Simulation summary

MS0 run on Al6ZrTi2 (space group P6/mmm) finished: formation enthalpy = -0.3 eV per atom